Computed values

r²SCAN+rVV10 predicts that one adsorbed Y atom on an Au(100) substrate has a distance to the nearest Au atom (at the easiest hop's saddle) of 2.59 Å, a height above the clean surface's outermost atom (at the easiest hop's saddle) of 1.69 Å, a Bader charge (at the easiest hop's saddle) of 1.75 e and a magnitude of its Hirshfeld spin moment (at the easiest hop's saddle) of 0.00 μB.